Calculated properties

| Compound | Symmetry | Case | Method | Mean density of states in a window of roughly ±0.4 eV centred on E$_F$ [states/eV per atom] |
|---|---|---|---|---|
| Ti$_7$VC$_2$N$_6$ | P1, triclinic | neutral Vac$_{\mathrm{Ti}}$ (site 6 of 7), 32-atom cell | hybrid DFT (HSE06) | 0.286 |